DFT results

[r²SCAN+rVV10] bare Ni(100) following sulfur adsorption, 1.0 × 10¹⁴ cm⁻² S added, 0.96 nm² surface cell (remark: from a provisional projection): average S–Ni ICOHP of added S bonded to 4 Ni = -2.40 eV, ICOBI-derived mean bond order of S–Ni bonds formed by added S having 4 Ni in the first coordination shell = 0.37